compound  case  theory  result
gaseous GeCl3(OPh)⁻  doublet, anion of: trichloro(phenoxy)germane  ωB97X-D3(BJ)  highest Hirshfeld-partitioned spin population at a single Cl center 0.23; Hirshfeld spin population on the phenoxo ligand 0.04
gaseous TiCl2Br⁻  triplet, anion of: bromodichlorotitanium  ωB97X-D3(BJ)  highest Hirshfeld-partitioned spin population at a single Cl center 0.04; Hirshfeld spin on Br 0.06
gaseous CoCl2(NMe3)  name: dichloro(trimethylamine)cobalt  ωB97X-D3(BJ)  highest Hirshfeld-partitioned spin population at a single Cl center 0.13; Hirshfeld spin population on the trimethylamine ligand 0.09
gaseous SnCl3(OSiMe3)⁻  doublet, anion of: trichloro(trimethylsiloxo)tin  ωB97X-D3(BJ)  highest Hirshfeld-partitioned spin population at a single Cl center 0.21; Hirshfeld spin population on the trimethylsiloxo ligand 0.04
gaseous MoCl4(PMe3)2⁻  quartet, anion of: tetrachlorobis(trimethylphosphine)molybdenum  ωB97X-D3(BJ)  highest Hirshfeld-partitioned spin population at a single Cl center 0.11; Hirshfeld spin population on each trimethylphosphine ligand 0.08